Cr2 Ir1 O8 Sb1 (space group Cmmm), +0.75% strain applied along the [001] axis by GGA-PBEsol -> electronic DOS in a window of about ±0.4 eV centered on the Fermi energy 0.272 states/eV per atom, spin polarisation near the Fermi level 78.01 %, maximum site-projected spin moment 2.317 Bohr magnetons, E_strained − E_unstrained 0.624 meV atom⁻¹, uniaxial stress (tension positive) 2.815 GPa
Al4 As3 In2 P3 (space group P3m1), ε_biax = -1.5% in the (0001) plane by r²SCAN -> volume 23 Å³ per atom
intermetallic YCu₂Sn₂ (space group P4/nmm), ε_biax = -1% in the (001) plane by GGA-PBEsol -> volume 20 Å³ per atom
C₂H₆Zn (space group P2₁/c) by r2SCAN+D3(BJ) (remark: doubtful: two programs disagree under rVV10) -> volume 9 Å³ per atom